First-principles data

[r2SCAN meta-GGA] Mn2SiO5 (Pnnm), neutral O vacancy: vacancy-induced change in total magnetic moment = 0.00 μB
[r2SCAN meta-GGA] NaSr4SiS4 (Pban), neutral S vacancy: vacancy-induced change in total magnetic moment = 0.00 μB
[r2SCAN meta-GGA] CaTh4(AsO4)6 (P1), neutral O vacancy: vacancy-induced change in total magnetic moment = 0.00 μB
[r2SCAN+rVV10] NaBiS2 (R-3m), neutral Bi vacancy: vacancy-induced change in total magnetic moment = 1 μB
[r2SCAN meta-GGA] La4NiAu3Pb4 (P-43m), neutral Pb vacancy: vacancy-induced change in total magnetic moment = 0.00 μB
[r2SCAN meta-GGA] delafossite CuGaO2, neutral O vacancy: vacancy-induced change in total magnetic moment = 0.00 μB
[r2SCAN meta-GGA] Ba4Zr3TiO12 (I4mm), neutral Ti vacancy: vacancy-induced change in total magnetic moment = 0.00 μB
[r2SCAN meta-GGA] TiVGaC (P6_3mc), neutral C vacancy: vacancy-induced change in total magnetic moment = 3.09 μB